Calculated properties

Compound & Space group & System & Functional & Remark & Result \\
\hline
monoclinic Ti$_2$AlKO$_6$ & C2/c, no. 15 & (010) slab, 11.4-Å-thick slab & r²SCAN & - & computed lowest direct bandgap 3.067 eV \\
Ag3Cu & R-3m & - & MS-B86bl & - & N(E) within ~0.2 eV of E$_F$ 0.273 states/eV per atom \\
Mo5Al & C2/m & - & PBEsol & - & volume per atom 15 Å^3/atom \\
Sr2Zn3O5 & Immm & (010) surface, 4.2 Å film & HSE06 & - & conduction band minimum below the vacuum level 2.4 eV \\
SiSe2 & P-4m2 & sheet, 2 layers & LDA (VWN) & - & hole conductivity effective mass (directional harmonic mean) 0.504 m₀ \\
Fe7GaN2 & Fm-3m & - & PBEsol & - & N(E) within ~0.4 eV of E$_F$ 1.119 states/eV per atom; spin polarization near the Fermi level -13.88 %; max. atomic spin moment m$_s$ 3.001 μ_B \\
monoclinic Ga$_3$AlIn$_2$N$_6$ & Pm, no. 6 & - & PET-MAD-S 1.6+D3(BJ) (machine-learned potential) & - & volume per atom 12 Å^3/atom \\
trigonal Ni$_6$Pt$_3$Co$_5$ & P3m1, no. 156 & $\mathrm{Zn_{Ni}}$ (site 1 of 6), 16.7% Zn substitution & HSE06 & doubtful: the cell isn't fully relaxed & N(E) within ~0.4 eV of E$_F$ 0.408 states/eV per atom; spin polarization near the Fermi level -35.81 %; net μ$_{spin}$ per cell 15.2 μ_B; max. atomic spin moment m$_s$ 2.293 μ_B \\
hexagonal Ga$_3$ZnSc$_3$Ge$_2$ & P-62m, no. 189 & (10-10) slab, 17.6-Å-thick slab & BEEF-vdW & doubtful: it includes the strain energy of another functional's geometry & surface formation energy 0.9 J/m² \\
Zr$_4$CoAg(110) surface & #123 & film thickness 6.8 Å & HSE12s & doubtful & workfunction 3.8 eV \\
tetragonal FeVMg$_6$O$_8$ & P4/mmm, no. 123 & neutral vanadium-on-magnesium antisite (site 3 of 3), 32-atom supercell, elemental reference states & BLYP & doubtful: it includes the strain energy of another functional's geometry & formation enthalpy 2.5 eV \\
tetragonal Zn$_3$Ca$_2$ & P4/mbm, no. 127 & - & PBEsol & - & volume per atom 22 Å^3/atom \\
orthorhombic Co$_5$TaTi$_6$ & Immm, no. 71 & (001) slab, 12.6-Å-thick slab & r²SCAN & doubtful & net magnetic moment μ 0.2 μ_B/atom \\
CaPdAgSi2 & I-4m2 & (100) surface, 10.5 Å film & HSEsol & - & computed band gap E$_g$ 0.0 eV \\
tetragonal WTl$_2$Br$_6$ & I4/m, no. 87 & (101) slab, 5.9-Å-thick slab & r²SCAN & - & surface formation energy 0.1 J/m² \\
Ni3CuAl2 & Cmmm & (100) surface, 3.5 Å film & MACE-MPA-0 (machine-learned potential) & - & surface formation energy 2.0 J/m² \\